- rhombohedral BiSbTe3 (R3m), 2D form, thickness of 2 layers: HSE06@PBE (remark: doubtful) ionization energy 4.92 eV